DFT-r2SCAN gives Ca6Ir2Au in Immm, No. 71 a calculated fundamental gap including spin–orbit effects of 0.00 eV.
DFT-r2SCAN predicts that Rh4Sn3Bi in Pm, No. 6 has a calculated fundamental gap including spin–orbit effects of 0.00 eV.
DFT-HSE06 gives Sc4BiSb3 in I4/mmm, No. 139 a calculated fundamental gap including spin–orbit effects of 0.00 eV.
DFT-HSE06 predicts that YAuO in P4/nmm, No. 129 has a calculated fundamental gap including spin–orbit effects of 0.00 eV.
r2SCAN+rVV10 gives Ag4Sn3Te8 in R-3m, No. 166 a calculated fundamental gap including spin–orbit effects of 0.00 eV.
DFT-HSE06 gives La2SnO2 in I4/mmm, No. 139 a calculated fundamental gap including spin–orbit effects of 0.00 eV.
DFT-r2SCAN predicts that Ru2AlSb in Fm-3m, No. 225 has a calculated fundamental gap including spin–orbit effects of 0.00 eV.
DFT-HSE06 predicts that AgCuGe2Te4 in Fmm2, No. 42 has a calculated fundamental gap including spin–orbit effects of 0.00 eV.